Computed values

crystal	symmetry	theory	result
LiRb₂S₄U	No. 10	r2SCAN+rVV10	electron effective mass along b 16 m0; electron mass parallel to the a-axis 22 m0
Ag₁₀S₁₁Si₃	No. 2	r²SCAN	electron effective mass me* at 25° to [11̄0] 0.26 m0; conduction-band effective mass normal to the (001) plane 0.32 m0; electron effective mass me* at 11° to [110] 0.35 m0
C₄H₇NO₆	No. 14	r2SCAN+rVV10	electron effective mass along b 3.0 m0; electron effective mass along [001] 7.2 m0
BiLiRbTl	No. 160	r2SCAN+rVV10	effective mass of electrons in the (001) plane 0.25 m0; electron effective mass along [001] 0.35 m0
B₄Ba₇Se₁₃	No. 15	r2SCAN+rVV10	conduction-band effective mass normal to the (001) plane 1.6 m0; electron effective mass along b 4.2 m0; electron mass parallel to the a-axis 4.4 m0
CrCuHfSe₄	No. 74	r²SCAN	electron effective mass along b 0.20 m0; electron mass parallel to the a-axis 0.33 m0; electron effective mass along [001] 0.48 m0
Ce₂S₆U	No. 71	r²SCAN	electron effective mass along [001] 10 m0; electron mass parallel to the a-axis 18 m0; electron effective mass along b 22 m0
CaGe₂MnO₆	No. 15	r2SCAN+U	me* (2° from [001]) 0.38 m0; effective mass of conduction electrons along a direction inclined 2° to the reciprocal lattice vector a* 0.40 m0; electron effective mass along b 0.43 m0
C16H16NO2Ru	P-1	r2SCAN+rVV10	effective mass mn* for electrons 3° away from the a axis 9.8 m0
C₉H₁₁NO₆S	No. 2	r2SCAN+rVV10	electron mass parallel to the a-axis 5.8 m0
C₁₈H₁₇ClFNOS	No. 4	r2SCAN+rVV10	me* along [101] 3.6 m0; electron effective mass along b 7.0 m0
LiPbRbS₂	No. 12	r2SCAN+rVV10	electron effective mass along b 0.22 m0; electron effective mass me* at 19° to [101] 0.52 m0; electron effective mass me* at 9° to [101̄] 0.74 m0